Calculated properties

At the r2SCAN+rVV10 level, Ba3SnS4 in Pmm2 shows an electron mass (along c) of 0.29 m_e and an electron mass (along a) of 0.60 m_e.
According to DFT (r2SCAN), Ra2SrNpO6 in P21/c has an electron mass (at 12° from c) of 37 m_e and an electron mass (along b) of 37 m_e.
At the DFT (r2SCAN) level, lead mercury neptunium oxide (Pb2HgNpO8) in Cmmm, No. 65 shows an electron mass (along c) of 0.72 m_e, an electron mass (along b) of 2.5 m_e and an electron mass (along a) of 4.3 m_e.
At the DFT (r2SCAN) level, KSO2Cl in P21 shows an electron mass (at 4° from c) of 4.6 m_e, an electron mass (along b) of 5.8 m_e and an electron mass (at 4° from the normal to the bc plane) of 24 m_e.
At the DFT (r2SCAN) level, TlAsF4 in C2, No. 5 shows an electron mass (along b) of 1.0 m_e, an electron mass (along c) of 1.4 m_e and an electron mass (normal to the bc plane) of 2.1 m_e.
At the DFT (r2SCAN) level, chromium vanadium sulfide (Cr2VS4) in C2/m, No. 12 shows an electron mass (along b) of 1.2 m_e, an electron mass (at 28° from [101]) of 1.5 m_e and an electron mass (at 15° from [10−1]) of 4.2 m_e.
At the r2SCAN+rVV10 level, KYMgCl6 in P-31c shows an electron mass (in the ab plane) of 2.4 m_e and an electron mass (along c) of 20 m_e.
At the r2SCAN+U+rVV10 level, Fe5(TeO3)6Cl2 in P1 shows an electron mass (at 6° from a) of 7.3 m_e and an electron mass (at 20° from the normal to the ac plane) of 29 m_e.
According to r2SCAN+U, BaFeO2Br in C2/m, No. 12 has an electron mass (along a) of 19 m_e and an electron mass (along b) of 23 m_e.
At the r2SCAN+U level, AgNi(SO4)2 in C2/m, No. 12 shows an electron mass (along b) of 1.2 m_e, an electron mass (normal to the bc plane) of 1.2 m_e and an electron mass (along c) of 15 m_e.
According to DFT (r2SCAN), potassium zirconium titanium oxide (K2ZrTiO5) in Cmc21, No. 36 has an electron mass (along b) of 4.2 m_e and an electron mass (along a) of 5.4 m_e.
At the r2SCAN+rVV10 level, Cs2CuICl6 in I4/mmm shows an electron mass (in the ab plane) of 0.15 m_e.
At the r2SCAN+rVV10 level, Rb3TaTe2S2 in Fmm2, No. 42 shows an electron mass (along b) of 0.60 m_e, an electron mass (along a) of 1.4 m_e and an electron mass (along c) of 2.1 m_e.
According to r2SCAN+rVV10, C10H13O11Pr in P-1, No. 2 has an electron mass (at 15° from [011]) of 1.6 m_e, an electron mass (at 11° from [01−1]) of 2.2 m_e and an electron mass (at 8° from the normal to the bc plane) of 12 m_e.
At the r2SCAN+rVV10 level, lead magnesium bromide (Pb3MgBr8) in R-3m, No. 166 shows an electron mass (in the ab plane) of 0.39 m_e.
At the r2SCAN+rVV10 level, SnS2 in I-42d shows an electron mass (in the ab plane) of 0.33 m_e and an electron mass (along c) of 0.37 m_e.
According to r2SCAN+rVV10, AlSeBr7 in Pc, No. 7 has an electron mass (along b) of 1.5 m_e and an electron mass (along a) of 1.8 m_e.
According to r2SCAN+rVV10, rubidium potassium zinc antimonide (RbKZn2Sb2) in P-3m1, No. 164 has an electron mass (in the ab plane) of 0.073 m_e and an electron mass (along c) of 0.78 m_e.
According to r2SCAN+rVV10, C7H14Br2O3 in Pmn21, No. 31 has an electron mass (along a) of 0.96 m_e and an electron mass (along c) of 1.6 m_e.
At the r2SCAN+rVV10 level, Rb3SiS3 in C2/m, No. 12 shows an electron mass (along b) of 0.41 m_e, an electron mass (at 8° from [10−1]) of 0.47 m_e and an electron mass (at 13° from [101]) of 4.0 m_e.
According to r2SCAN+rVV10, GeSb4S7 in P-3m1 has an electron mass (in the ab plane) of 0.19 m_e and an electron mass (along c) of 7.3 m_e.
At the r2SCAN+rVV10 level, tetragonal CsAuI3 perovskite in I4/mmm shows an electron mass (in the ab plane) of 0.13 m_e.
According to r2SCAN+rVV10, cesium barium scandium bromide (CsBaScBr6) in P-31c, No. 163 has an electron mass (in the ab plane) of 44 m_e and an electron mass (along c) of 21 m_e.
At the r2SCAN+rVV10 level, lithium barium titanium selenide (Li2BaTiSe4) in I-42m, No. 121 shows an electron mass (in the ab plane) of 3.0 m_e and an electron mass (along c) of 2.2 m_e.